Computed values

Fe_Co in CuCoSnS4 [Imma] (site fraction 1/4) was studied in r²SCAN+rVV10 (remark: doubtful: the run may have ended in a false, metastable or unconverged electronic or spin state), where its calculated gap between filled and empty levels equals 0.000 eV.

Sr2PdZn3Ga4 [C222] was studied in PBEsol, where its density of states within about 0.4 eV of the Fermi level equals 0.422 states/eV per atom.